Calculated properties

Compound & Space group & Case & Theory & Result \\
\hline
La1 Ni1 Pt1 Zn1 & R3m, #160 & - & r2SCAN & density of states N(E) averaged over approximately E_F ± 0.2 eV 0.480 states/eV per atom; Fermi-surface average of v_F 4.436 10⁵ m/s; free-carrier plasma energy averaged over all directions 4.105 eV; basal-plane Drude plasma energy ħω_p 4.526 eV; unscreened plasma frequency along c 3.096 eV; directionally averaged resistivity–mean free path product 16.59 10⁻¹⁶ Ω m² \\
Mo1 N1 Nb1 & P4/nmm, #129 & -1% equibiaxial strain in (001) & r2SCAN & density of states N(E) averaged over approximately E_F ± 0.2 eV 0.277 states/eV per atom; E_strained − E_unstrained 5.368 meV/atom; average in-plane stress (σ_xx + σ_yy)/2 (tensile > 0) -6.902 GPa \\
Fe2 Gd1 & F-43m, #216 & - & PBEsol+SOC & density of states N(E) averaged over approximately E_F ± 0.2 eV 1.096 states/eV per atom; highest spin magnetic moment among all atomic sites 6.951 μ_B; magnitude of the largest atomic orbital magnetic moment 0.036 μ_B \\
Ca1 Ge1 Ir2 Si1 & I4mm, #107 & -1% equibiaxial strain in (100) & WC & density of states N(E) averaged over approximately E_F ± 0.2 eV 0.275 states/eV per atom \\
Cu1 In1 Sc1 & F-43m, #216 & - & r2SCAN+rVV10 & density of states N(E) averaged over approximately E_F ± 0.2 eV 1.061 states/eV per atom; Fermi-surface average of v_F 2.942 10⁵ m/s \\
Y2InS & R-3m & - & LDA (VWN) & density of states N(E) averaged over approximately E_F ± 0.2 eV 0.507 states/eV per atom \\
Ca1 Lu1 Zn1 & I4mm, #107 & lattice parameters set to CaLaZn values & r2SCAN & density of states N(E) averaged over approximately E_F ± 0.2 eV 0.768 states/eV per atom; Fermi-surface average of v_F 3.924 10⁵ m/s; free-carrier plasma energy averaged over all directions 3.553 eV; basal-plane Drude plasma energy ħω_p 3.512 eV; unscreened plasma frequency along c 3.634 eV; directionally averaged resistivity–mean free path product 18.35 10⁻¹⁶ Ω m² \\
Ge2 Nb2 Ta1 Zr1 & P4mm, #99 & - & WC & density of states N(E) averaged over approximately E_F ± 0.2 eV 0.419 states/eV per atom \\
CoSi & Pnma & +0.5% uniaxial strain along [010] & PBEsol & density of states N(E) averaged over approximately E_F ± 0.2 eV 0.594 states/eV per atom; E_strained − E_unstrained 0.055 meV/atom; applied uniaxial stress (σ > 0 for tension) 0.435 GPa \\
Ge1 Mg3 Rh3 & R-3m, #166 & - & optB86b-vdW & density of states N(E) averaged over approximately E_F ± 0.2 eV 0.187 states/eV per atom \\
F1 Pd1 Se2 & C222_1, #20 & uniaxially strained by +3% along [100] & LDA & density of states N(E) averaged over approximately E_F ± 0.2 eV 0.532 states/eV per atom \\
ordered SrMg0.5Zn0.5 & P4/mmm, #123 & +3.38% shear deformation between [100] and [001] & PBEsol & density of states N(E) averaged over approximately E_F ± 0.2 eV 0.750 states/eV per atom; Fermi-surface average of v_F 4.228 10⁵ m/s; E_strained − E_unstrained 2.765 meV/atom; σ_shear 0.802 GPa \\